Relaxed structures from a DFT study of an ordered monolayer of the carboxylic acid C7H6O2 (R-COOH → RCOO* + H*, R = phenyl, H* on a surface anion) on bare α-Al2O3(1-102)

They can include metastable forms, forms that only their symmetry keeps from distorting, and reference structures, such as a clean host or a free molecule. Many lattices were held, and may come from another functional. Learned potentials proposed many of the starting structures, and made any amorphous part.

A slab (24 Al, 14 C, 12 H and 40 O atoms), relaxed in rev-vdW-DF2 with the first 20 atoms held:
90
Lattice="4.1846 -2.2544 0 4.8583 9.0178 0 0 0 36" pbc="T T F"
O 1.942 0.214 1
O 2.412 2.869 1
O 4.371 4.723 1
O 4.842 7.378 1
Al 1.066 1.7 1.405
Al 4.136 2.955 1.405
Al 3.495 6.209 1.405
Al 6.565 7.464 1.405
O 3.613 -1.349 1.92
O 4.373 1.151 1.92
O 6.042 3.16 1.92
O 6.802 5.66 1.92
Al 2.884 0.315 2.686
Al 6.163 1.457 2.686
Al 5.314 4.824 2.686
Al 8.592 5.966 2.686
O 1.775 1.754 3.135
O 3.79 3.577 3.135
O 4.204 6.263 3.135
O 6.22 8.086 3.135
O 3.475 -0.101 4.423
O 5.489 1.717 4.429
O 5.904 4.408 4.424
O 7.918 6.226 4.429
Al 5.284 -0.202 4.821
Al 4.413 3.182 4.817
Al 7.713 4.307 4.821
Al 6.842 7.691 4.817
O 1.233 0.344 5.537
O 2.914 2.348 5.548
O 3.662 4.852 5.537
O 5.343 6.856 5.548
Al 3.034 0.645 6.259
Al 2.168 4.014 6.258
Al 5.463 5.154 6.259
Al 4.597 8.523 6.258
O 2.844 -1.282 6.597
O 4.849 0.531 6.625
O 5.273 3.227 6.597
O 7.278 5.039 6.625
O 2.336 0.879 7.981
O 2.76 3.638 7.958
O 4.765 5.388 7.981
O 5.189 8.147 7.959
Al 2.14 -1.008 8.286
Al 4.569 3.501 8.286
Al 5.443 0.1 8.37
Al 7.872 4.608 8.37
O 4.67 1.813 9.037
O 7.099 6.322 9.037
O 3.912 -0.715 9.159
O 6.34 3.794 9.159
Al 3.177 1.011 9.819
Al 6.427 2.017 9.81
Al 5.605 5.52 9.819
Al 8.856 6.526 9.809
O 2.145 2.448 10.048
O 4.574 6.957 10.047
O 1.663 -0.199 10.218
O 4.092 4.31 10.218
H 1.948 -0.878 10.875
H 4.377 3.631 10.875
O 5.65 2.309 11.545
O 8.08 6.818 11.546
O 3.89 0.874 11.574
O 6.32 5.384 11.574
C 4.953 1.354 12.078
C 7.383 5.864 12.078
H 3.16 4.015 13.239
H 5.596 8.509 13.234
C 5.404 0.832 13.392
C 7.832 5.341 13.392
H 3.555 -0.2 13.78
H 5.977 4.324 13.786
C 2.508 3.39 13.855
C 4.94 7.89 13.852
C 4.548 0.04 14.169
C 6.972 4.557 14.172
C 2.936 2.903 15.088
C 5.366 7.402 15.086
C 4.97 -0.42 15.414
H 3.947 3.125 15.441
C 7.392 4.098 15.419
H 6.38 7.616 15.436
C 2.071 2.135 15.873
C 4.497 6.644 15.875
H 4.3 -1.029 16.026
H 6.718 3.496 16.033
H 2.406 1.759 16.844
H 4.83 6.268 16.845

A slab (24 Al, 14 C, 12 H and 40 O atoms), relaxed in rev-vdW-DF2 with the first 20 atoms held:
90
Lattice="8.3691 -4.5089 0 2.4292 4.5089 0 0 0 36" pbc="T T F"
O 6.126 -2.041 1
O 1.942 0.214 1
O 6.597 0.615 1
O 2.412 2.869 1
Al 5.25 -0.554 1.405
Al 8.32 0.701 1.405
Al 1.066 1.7 1.405
Al 4.136 2.955 1.405
O 7.798 -3.603 1.92
O 3.613 -1.349 1.92
O 8.557 -1.103 1.92
O 4.373 1.151 1.92
Al 7.069 -1.94 2.686
Al 10.348 -0.797 2.686
Al 2.884 0.315 2.686
Al 6.163 1.457 2.686
O 5.96 -0.501 3.135
O 7.975 1.322 3.135
O 1.775 1.754 3.135
O 3.791 3.577 3.135
O 7.66 -2.356 4.423
O 9.675 -0.537 4.428
O 3.476 -0.101 4.423
O 5.49 1.717 4.429
Al 9.47 -2.457 4.821
Al 5.285 -0.202 4.821
Al 8.598 0.927 4.817
Al 4.413 3.182 4.817
O 5.418 -1.911 5.537
O 7.1 0.093 5.548
O 1.233 0.343 5.537
O 2.915 2.347 5.548
Al 7.219 -1.609 6.258
Al 3.035 0.645 6.258
Al 6.353 1.76 6.257
Al 2.169 4.014 6.257
O 7.029 -3.536 6.597
O 9.035 -1.724 6.624
O 2.844 -1.282 6.596
O 4.851 0.531 6.624
O 6.523 -1.375 7.981
O 2.338 0.879 7.98
O 6.946 1.383 7.958
O 2.762 3.637 7.958
Al 6.326 -3.262 8.286
Al 2.141 -1.008 8.286
Al 9.63 -2.155 8.369
Al 5.446 0.099 8.369
O 8.858 -0.441 9.037
O 4.673 1.813 9.037
O 8.099 -2.969 9.159
O 3.914 -0.715 9.159
Al 7.365 -1.242 9.82
Al 10.614 -0.237 9.808
Al 3.18 1.012 9.82
Al 6.429 2.018 9.808
O 6.332 0.194 10.047
O 2.147 2.448 10.047
O 5.851 -2.454 10.216
O 1.666 -0.2 10.217
H 6.135 -3.132 10.875
H 1.95 -0.878 10.874
O 9.839 0.057 11.545
O 5.656 2.311 11.545
O 8.078 -1.376 11.575
O 3.894 0.877 11.574
C 9.143 -0.898 12.078
C 4.959 1.356 12.077
H 7.355 1.752 13.236
H 3.174 4.005 13.231
C 9.598 -1.424 13.388
C 5.412 0.829 13.388
H 7.745 -2.446 13.782
H 3.561 -0.198 13.778
C 6.704 1.125 13.849
C 2.522 3.378 13.846
C 8.742 -2.217 14.166
C 4.556 0.034 14.164
C 7.135 0.627 15.077
C 2.956 2.877 15.071
C 9.17 -2.689 15.404
C 4.981 -0.436 15.404
H 8.148 0.84 15.426
H 3.971 3.088 15.418
C 6.271 -0.145 15.859
C 2.093 2.106 15.855
H 8.501 -3.3 16.015
H 4.311 -1.047 16.014
H 6.61 -0.532 16.824
H 2.434 1.716 16.818

A slab (24 Al, 14 C, 12 H and 40 O atoms), relaxed in rev-vdW-DF2 with the first 20 atoms held:
90
Lattice="-1.7554 6.7633 0 -6.6137 -2.2544 0 0 0 36" pbc="T T F"
O -4.201 0.615 1
O -2.243 2.468 1
O -6.427 4.723 1
O -1.772 5.124 1
Al -5.548 -0.554 1.405
Al -2.478 0.701 1.405
Al -6.663 2.955 1.405
Al -3.119 3.955 1.405
O -0.571 0.906 1.92
O -6.425 1.151 1.92
O -4.756 3.16 1.92
O -3.996 5.66 1.92
Al -4.635 1.457 2.686
Al -1.3 2.569 2.686
Al -5.485 4.824 2.686
Al -2.206 5.966 2.686
O -4.839 -0.501 3.135
O -2.823 1.323 3.135
O -7.008 3.577 3.135
O -2.41 4.008 3.135
O -5.307 1.723 4.423
O -0.713 2.15 4.429
O -4.897 4.405 4.429
O -2.878 6.231 4.423
Al -5.511 -0.196 4.817
Al -2.202 0.924 4.821
Al -6.387 3.179 4.821
Al -3.081 4.313 4.817
O -3.702 0.096 5.537
O -2.953 2.603 5.548
O -1.272 4.605 5.537
O -7.138 4.857 5.548
Al -4.441 1.767 6.259
Al -1.152 2.897 6.257
Al -5.336 5.151 6.257
Al -2.011 6.275 6.259
O -5.946 0.548 6.597
O -1.352 0.965 6.625
O -5.536 3.22 6.625
O -3.516 5.056 6.597
O -4.22 -1.324 7.958
O -3.862 1.314 7.981
O -1.791 3.185 7.958
O -8.047 3.568 7.981
Al -5.329 0.112 8.286
Al -2.9 4.621 8.286
Al -2.038 1.226 8.37
Al -6.223 3.48 8.37
O -6.795 -0.731 9.037
O -4.366 3.778 9.038
O -1.875 -0.501 9.159
O -6.059 1.753 9.159
Al -4.214 2.09 9.82
Al -0.976 3.102 9.808
Al -5.161 5.356 9.809
Al -1.785 6.599 9.819
O -2.446 2.018 10.047
O -6.631 4.273 10.047
O -4.391 0.16 10.217
O -1.962 4.669 10.217
H -5.115 0.025 10.875
H -2.684 4.532 10.876
O -6.917 0.364 11.543
O -4.491 4.873 11.546
O -0.536 0.359 11.574
O -4.715 2.613 11.577
C -0.712 1.511 12.08
C -4.893 3.764 12.084
H -4.148 -0.789 13.231
H -1.645 3.74 13.261
C -1.381 1.603 13.401
C -5.559 3.852 13.406
H -5.344 1.751 13.821
H -3.004 6.252 13.781
C -1.815 2.851 13.874
C -6.04 5.09 13.859
C -1.579 0.452 14.176
C -5.713 2.707 14.2
C -4.921 -1.585 15.095
C -2.443 2.944 15.114
H -5.316 -0.625 15.438
C -2.182 0.555 15.428
C -6.321 2.807 15.449
H -2.797 3.913 15.475
C -2.617 1.798 15.896
C -6.807 4.039 15.896
H -2.329 -0.341 16.037
H -6.433 1.917 16.074
H -3.105 1.874 16.872
H -7.301 4.112 16.868

A slab (36 Al, 14 C, 12 H and 58 O atoms), relaxed in rev-vdW-DF2 with the first 30 atoms held:
120
Lattice="12.5537 -6.7633 0 2.4292 4.5089 0 0 0 36" pbc="T T F"
O 10.311 -4.295 1
O 6.126 -2.041 1
O 10.781 -1.64 1
O 1.942 0.214 1
O 6.597 0.615 1
O 2.412 2.869 1
Al 9.435 -2.809 1.405
Al 12.505 -1.554 1.405
Al 5.251 -0.554 1.405
Al 8.32 0.701 1.405
Al 1.066 1.7 1.405
Al 4.136 2.955 1.405
O 11.982 -5.858 1.92
O 7.798 -3.603 1.92
O 12.742 -3.358 1.92
O 3.613 -1.349 1.92
O 8.558 -1.104 1.92
O 4.373 1.151 1.92
Al 11.253 -4.194 2.686
Al 14.532 -3.052 2.686
Al 7.069 -1.94 2.686
Al 10.348 -0.797 2.686
Al 2.884 0.315 2.686
Al 6.163 1.457 2.686
O 10.144 -2.755 3.135
O 12.16 -0.932 3.135
O 5.96 -0.501 3.135
O 7.975 1.322 3.135
O 1.775 1.754 3.135
O 3.791 3.577 3.135
O 11.842 -4.611 4.423
O 13.857 -2.791 4.423
O 7.659 -2.352 4.425
O 9.672 -0.539 4.428
O 3.478 -0.11 4.434
O 5.489 1.719 4.437
Al 13.651 -4.708 4.822
Al 9.471 -2.459 4.819
Al 12.783 -1.329 4.816
Al 5.288 -0.204 4.822
Al 8.603 0.926 4.815
Al 4.402 3.183 4.823
O 9.599 -4.165 5.535
O 11.278 -2.163 5.544
O 5.421 -1.908 5.547
O 7.101 0.097 5.549
O 1.23 0.342 5.529
O 2.911 2.343 5.532
Al 6.342 1.77 6.248
Al 2.165 4.017 6.249
Al 11.399 -3.867 6.263
Al 7.227 -1.603 6.254
Al 10.55 -0.509 6.259
Al 3.032 0.641 6.25
O 11.202 -5.793 6.593
O 13.209 -3.957 6.621
O 7.045 -3.539 6.588
O 9.034 -1.72 6.631
O 2.833 -1.285 6.639
O 4.858 0.531 6.639
O 2.354 0.933 7.926
O 6.983 1.362 7.939
O 2.737 3.626 7.939
O 10.702 -3.625 7.977
O 6.533 -1.38 8
O 11.134 -0.884 7.964
Al 10.535 -5.529 8.307
Al 6.386 -3.281 8.265
Al 13.811 -4.341 8.378
Al 9.641 -2.168 8.376
Al 2.081 -0.996 8.367
Al 5.445 0.074 8.37
O 8.86 -0.443 9.048
O 12.295 -5.195 9.088
O 13.074 -2.674 9.149
O 4.688 1.781 9.119
O 8.089 -2.973 9.17
O 3.967 -0.737 9.153
Al 6.505 1.992 9.631
Al 3.058 0.988 9.667
Al 11.553 -3.529 9.836
Al 10.615 -0.259 9.818
Al 7.374 -1.235 9.855
Al 2.377 4.306 9.893
O 10.517 -2.087 10.065
O 1.748 -0.209 10.077
O 6.357 0.237 10.082
O 2.181 2.468 10.098
O 10.014 -4.735 10.188
O 5.832 -2.41 10.273
H 10.292 -5.414 10.845
H 6.107 -3.114 10.907
O 9.849 0.061 11.542
O 12.045 -6.168 11.562
O 12.184 -3.908 11.582
O 8.094 -1.376 11.596
C 12.512 -5.058 12.032
C 9.153 -0.879 12.099
H 1.352 -0.441 12.844
H 11.544 -0.45 13.248
C 0.884 1.636 13.185
C 9.597 -1.363 13.427
C 1.54 0.43 13.475
H 13.183 -3.054 13.695
H 7.743 -2.375 13.85
C 10.89 -1.057 13.878
C 13.678 -3.988 13.964
C 8.739 -2.132 14.226
C 2.436 0.373 14.541
H 2.961 -0.56 14.759
C 11.322 -1.525 15.117
C 1.993 2.702 15.05
C 2.653 1.503 15.336
C 9.167 -2.575 15.476
H 12.332 -1.293 15.463
H 2.177 3.587 15.663
C 10.46 -2.278 15.919
H 8.496 -3.166 16.102
H 3.347 1.451 16.178
H 10.798 -2.639 16.893

A slab (36 Al, 14 C, 12 H and 58 O atoms), relaxed in rev-vdW-DF2 with the first 30 atoms held:
120
Lattice="-5.94 9.0178 0 -6.6137 -2.2544 0 0 0 36" pbc="T T F"
O -4.201 0.615 1
O -2.243 2.468 1
O -8.386 2.869 1
O -6.427 4.723 1
O -10.612 6.977 1
O -5.957 7.378 1
Al -5.548 -0.554 1.405
Al -2.478 0.701 1.405
Al -6.662 2.955 1.405
Al -3.119 3.955 1.405
Al -10.847 5.209 1.405
Al -7.303 6.209 1.405
O -7.185 -1.349 1.92
O -6.425 1.151 1.92
O -4.756 3.16 1.92
O -8.941 5.415 1.92
O -3.996 5.66 1.92
O -8.181 7.914 1.92
Al -7.914 0.315 2.686
Al -4.635 1.457 2.686
Al -8.82 3.712 2.686
Al -5.485 4.824 2.686
Al -9.669 7.078 2.686
Al -6.391 8.221 2.686
O -4.839 -0.501 3.135
O -2.823 1.323 3.135
O -9.023 1.754 3.135
O -7.008 3.577 3.135
O -11.192 5.831 3.135
O -6.594 6.263 3.135
O -7.318 -0.1 4.424
O -5.311 1.718 4.437
O -9.496 3.975 4.427
O -4.897 4.404 4.427
O -9.08 6.663 4.429
O -7.065 8.478 4.426
Al -5.505 -0.209 4.822
Al -2.203 0.917 4.812
Al -6.39 3.193 4.824
Al -3.089 4.314 4.82
Al -10.567 5.438 4.817
Al -7.27 6.563 4.82
O -7.887 2.35 5.535
O -2.952 2.596 5.531
O -7.142 4.856 5.528
O -5.453 6.861 5.544
O -11.317 7.108 5.547
O -3.702 0.091 5.555
Al -7.761 0.654 6.223
Al -4.464 1.781 6.239
Al -8.627 4.019 6.256
Al -5.341 5.152 6.267
Al -9.518 7.403 6.278
Al -6.185 8.503 6.265
O -5.952 0.535 6.64
O -1.321 0.967 6.576
O -5.54 3.231 6.633
O -3.523 5.049 6.616
O -9.71 5.485 6.615
O -7.7 7.303 6.638
O -8.478 0.878 7.941
O -3.827 1.361 7.926
O -8.059 3.625 7.945
O -6.013 5.43 7.944
O -4.274 -1.369 8.01
O -5.595 8.17 7.983
Al -2.017 1.199 8.227
Al -10.392 5.727 8.328
Al -5.345 0.078 8.365
Al -9.567 2.437 8.375
Al -6.257 3.584 8.391
Al -7.098 6.847 8.393
O -1.939 -0.43 9.045
O -6.095 1.81 9.098
O -10.316 4.054 9.111
O -6.885 -0.688 9.164
O -4.408 3.776 9.153
O -8.651 6.067 9.184
Al -7.67 1.022 9.604
Al -4.279 2.011 9.625
Al -6.109 8.788 9.817
Al -8.443 4.287 9.884
Al -5.257 5.482 9.942
Al -9.37 7.785 9.865
O -8.618 2.425 10.048
O -4.452 0.25 10.08
O -6.666 4.308 10.113
O -6.223 6.987 10.079
O -2.502 2.089 10.237
O -10.886 6.591 10.266
H -2.2 1.364 10.849
H -10.617 5.896 10.917
O -1.013 0.156 11.503
O -9.314 4.501 11.592
O -4.447 5.319 11.639
O -8.625 7.652 11.608
C -9.888 3.408 11.999
C -7.52 8.122 12.03
H -7.238 3.426 12.529
C -9.155 2.503 12.92
C -7.762 2.617 13.047
H -11.874 6.696 13.227
C -6.841 7.481 13.176
H -8.249 5.852 13.286
H -4.3 3.622 13.414
C -3.217 3.693 13.535
C -7.341 6.284 13.711
C -5.643 8.026 13.666
C -7.053 1.649 13.76
H -5.964 1.714 13.828
C -2.506 2.742 14.263
C -7.728 0.584 14.366
H -3.031 1.91 14.739
C -6.645 5.642 14.733
C -4.949 7.375 14.683
H -7.168 -0.178 14.912
H -7.025 4.703 15.141
H -10.623 5.536 15.055
C -5.45 6.184 15.218
H -4.9 5.67 16.009

A slab (36 Al, 14 C, 12 H and 58 O atoms), relaxed in rev-vdW-DF2 with the first 30 atoms held:
120
Lattice="-5.94 9.0178 0 -6.6137 -2.2544 0 0 0 36" pbc="T T F"
O -4.201 0.615 1
O -2.243 2.468 1
O -8.386 2.869 1
O -6.427 4.723 1
O -10.612 6.977 1
O -5.957 7.378 1
Al -5.548 -0.554 1.405
Al -2.478 0.701 1.405
Al -6.662 2.955 1.405
Al -3.119 3.955 1.405
Al -10.847 5.209 1.405
Al -7.303 6.209 1.405
O -7.185 -1.349 1.92
O -6.425 1.151 1.92
O -4.756 3.16 1.92
O -8.941 5.415 1.92
O -3.996 5.66 1.92
O -8.181 7.914 1.92
Al -7.914 0.315 2.686
Al -4.635 1.457 2.686
Al -8.82 3.712 2.686
Al -5.485 4.824 2.686
Al -9.669 7.078 2.686
Al -6.391 8.221 2.686
O -4.839 -0.501 3.135
O -2.823 1.323 3.135
O -9.023 1.754 3.135
O -7.008 3.577 3.135
O -11.192 5.831 3.135
O -6.594 6.263 3.135
O -7.321 -0.102 4.43
O -5.31 1.713 4.43
O -9.494 3.978 4.432
O -4.895 4.409 4.423
O -9.081 6.66 4.429
O -7.067 8.48 4.425
Al -5.506 -0.208 4.823
Al -2.204 0.918 4.814
Al -6.385 3.18 4.814
Al -3.087 4.306 4.817
Al -10.573 5.448 4.826
Al -7.271 6.571 4.821
O -3.701 0.091 5.547
O -7.889 2.349 5.54
O -2.953 2.596 5.535
O -7.134 4.857 5.537
O -5.456 6.862 5.54
O -11.326 7.108 5.537
Al -7.758 0.637 6.234
Al -8.641 4.036 6.236
Al -4.442 1.75 6.257
Al -5.346 5.173 6.253
Al -9.513 7.398 6.276
Al -6.195 8.516 6.268
O -5.95 0.547 6.65
O -1.343 0.969 6.6
O -5.516 3.225 6.587
O -3.529 5.054 6.616
O -9.719 5.484 6.638
O -7.695 7.297 6.629
O -8.489 0.894 7.94
O -8.006 3.604 7.919
O -4.242 -1.335 7.954
O -3.853 1.384 7.973
O -6.02 5.395 7.991
O -5.619 8.142 7.961
Al -2.051 1.17 8.286
Al -9.593 2.354 8.327
Al -6.174 3.509 8.267
Al -5.297 0.09 8.394
Al -10.43 5.829 8.405
Al -7.097 6.904 8.407
O -6.879 -0.67 9.15
O -1.941 -0.463 9.099
O -6.114 1.849 9.128
O -4.446 3.788 9.102
O -10.273 4.051 9.103
O -8.591 6.023 9.166
Al -7.669 1.01 9.593
Al -8.48 4.244 9.605
Al -4.339 2.035 9.861
Al -5.187 5.519 9.858
Al -6.006 8.789 9.868
Al -9.43 7.741 9.951
O -4.46 0.244 10.113
O -8.618 2.449 10.059
O -10.846 6.578 10.119
O -6.195 6.952 10.087
O -2.46 2.066 10.202
O -6.735 4.311 10.214
H -2.144 1.361 10.83
H -6.464 3.616 10.858
O -0.971 0.125 11.532
O -4.801 2.837 11.548
O -4.486 5.075 11.573
O -8.604 7.636 11.655
C -4.199 3.904 11.984
C -7.486 8.097 12.051
H -9.07 3.522 12.814
H -11.588 6.273 12.926
C -3.101 3.726 12.958
H -3.507 1.627 13.244
C -8.844 2.539 13.232
C -6.822 7.444 13.203
C -2.827 2.451 13.477
C -5.499 7.782 13.53
H -8.525 6.211 13.659
C -7.5 6.462 13.941
C -7.691 2.32 13.979
C -1.681 2.24 14.241
H -6.99 3.14 14.154
C -7.412 1.043 14.478
H -1.456 1.242 14.626
C -4.866 7.135 14.589
H -10.445 5.129 14.839
H -6.495 0.869 15.046
C -6.867 5.836 15.011
C -5.547 6.167 15.333
H -7.401 5.086 15.601
H -5.046 5.667 16.165
